Computed values

With r2SCAN0, we obtain for 27R-SiC [R3m] (-1.5% uniaxial strain along [1-100]) a calculated min. direct gap of 5.247 eV. Experiment gives unstrained SiC (3C, F-43m) a smallest direct gap of 6.0 eV (298 K). With PET-OMAD-S (machine-learned potential), we obtain for MgCd4S5 [I-4m2] an elastic tensor component C44 of 24.98 GPa, a Hill-averaged Poisson ratio of 0.370, an isotropic aggregate VP of 4.327 km/s, a vt (polycrystal) of 1.964 km/s and a θD from elastic constants of 227.6 K. With evGW0@r2SCAN, we obtain for MgCu2GeSe4 [I-42m] (under uniaxial strain of +3% in the [001] direction, other dimensions fixed) a calculated E_gap of 0.74 eV. With DFT (r2SCAN), we obtain for PbSn5Te6 [C2/m] a ΔEf of -0.30 eV per atom.